Simulation summary

r2SCAN+rVV10 gives one Ar atom in amorphous HfAl2O5 (at one cell's bottleneck, in a ring of 4 Al, 2 Hf and 6 O atoms, centred 1.37 Å from the nearest atom of the undisturbed glass, closest contact Ar to Al 2.30 Å) (remark: not checked against measurements; a learned potential made the glass; bonds of the glass change; the top is approximate, as no saddle converged) a percolation barrier for permeation through the glass, measured from the free gas of 5.24 eV, a percolation barrier for diffusion through the glass, measured from the deepest site of 3.79 eV and a change in the permeation barrier due to zero-point motion of 0.04 eV.